Computed values

an optimally tuned hybrid (PBE-based) gives orthorhombic Na2CuP (space group Cmcm) a tuned share of exact exchange at short range of 25.4 % and a spread of the Wannier function that it's tuned on of 3.16 Å².
an optimally tuned hybrid (PBE-based) gives tetragonal Cs2CaH4 (space group I4/mmm) a tuned share of exact exchange at short range of 42.8 % and a spread of the Wannier function that it's tuned on of 2.33 Å².
an optimally tuned hybrid (PBE-based) gives ZnInAlTe4 (space group I-4) a tuned share of exact exchange at short range of 32.1 % and a spread of the Wannier function that it's tuned on of 3.31 Å².
an optimally tuned hybrid (PBE-based) predicts that tetragonal Ag2GaBSe4 (space group I-4) has a tuned share of exact exchange at short range of 29.7 % and a spread of the Wannier function that it's tuned on of 2.43 Å².
an optimally tuned hybrid (PBE-based) predicts that AgZn2AlTe4 (space group I-42m) has a tuned share of exact exchange at short range of 34.4 % and a spread of the Wannier function that it's tuned on of 3.45 Å².
an optimally tuned hybrid (PBE-based) gives tetragonal MgGa2SiAs4 (space group I-42m) a tuned share of exact exchange at short range of 27.6 % and a spread of the Wannier function that it's tuned on of 3.13 Å².
an optimally tuned hybrid (PBE-based) predicts that ecandrewsite (zinc metatitanate) has a tuned share of exact exchange at short range of 22.1 % and a spread of the Wannier function that it's tuned on of 1.07 Å².
an optimally tuned hybrid (PBE-based) predicts that orthorhombic BiAuO3 (space group Pnma) has a tuned share of exact exchange at short range of 16.2 % and a spread of the Wannier function that it's tuned on of 2.00 Å².
an optimally tuned hybrid (PBE-based) gives ferroelectric lithium tantalate (space group R3c) a tuned share of exact exchange at short range of 25.7 % and a spread of the Wannier function that it's tuned on of 1.07 Å².
an optimally tuned hybrid (PBE-based) gives zinc blende magnesium selenide a tuned share of exact exchange at short range of 43.6 % and a spread of the Wannier function that it's tuned on of 2.15 Å².
an optimally tuned hybrid (PBE-based) predicts that monoclinic Sr2SiS4 (space group P21/m) has a tuned share of exact exchange at short range of 35.2 % and a spread of the Wannier function that it's tuned on of 2.04 Å².
an optimally tuned hybrid (PBE-based) predicts that gallium nitride has a tuned share of exact exchange at short range of 22.1 % and a spread of the Wannier function that it's tuned on of 1.88 Å².
an optimally tuned hybrid (PBE-based) predicts that monoclinic BaSn3S4 (space group Cm) has a tuned share of exact exchange at short range of 22.7 % and a spread of the Wannier function that it's tuned on of 2.83 Å².
an optimally tuned hybrid (PBE-based) gives orthorhombic SbAsS3 (space group Pnma) a tuned share of exact exchange at short range of 21.8 % and a spread of the Wannier function that it's tuned on of 2.69 Å².
an optimally tuned hybrid (PBE-based) predicts that orthorhombic thallium metavanadate (space group Pbcm) has a tuned share of exact exchange at short range of 54.3 % and a spread of the Wannier function that it's tuned on of 2.34 Å².
an optimally tuned hybrid (PBE-based) gives orthorhombic ZnSiN2 (space group Pna21) a tuned share of exact exchange at short range of 25.9 % and a spread of the Wannier function that it's tuned on of 1.35 Å².
an optimally tuned hybrid (PBE-based) gives Mg2CdWO6 (space group P21) a tuned share of exact exchange at short range of 23.6 % and a spread of the Wannier function that it's tuned on of 1.62 Å².
an optimally tuned hybrid (PBE-based) predicts that monoclinic Cu2ZrSe3 (space group C2/m) has a tuned share of exact exchange at short range of 29.7 % and a spread of the Wannier function that it's tuned on of 2.58 Å².
an optimally tuned hybrid (PBE-based) gives monoclinic USb2O6 (space group C2/m) a tuned share of exact exchange at short range of 38.2 % and a spread of the Wannier function that it's tuned on of 1.75 Å².
an optimally tuned hybrid (PBE-based) gives tetragonal AgMg2InTe4 (space group I-42m) a tuned share of exact exchange at short range of 37.1 % and a spread of the Wannier function that it's tuned on of 3.06 Å².
an optimally tuned hybrid (PBE-based) predicts that Ag2Te4O11 (space group P-1) has a tuned share of exact exchange at short range of 44.8 % and a spread of the Wannier function that it's tuned on of 0.70 Å².
an optimally tuned hybrid (PBE-based) gives chalcopyrite LiGaTe2 (space group I-42d) a tuned share of exact exchange at short range of 35.0 % and a spread of the Wannier function that it's tuned on of 2.85 Å².
an optimally tuned hybrid (PBE-based) predicts that KTl2BS3 (space group P21/m) has a tuned share of exact exchange at short range of 26.7 % and a spread of the Wannier function that it's tuned on of 4.79 Å².
an optimally tuned hybrid (PBE-based) gives ZnGaPS (space group R3m) a tuned share of exact exchange at short range of 24.5 % and a spread of the Wannier function that it's tuned on of 3.11 Å².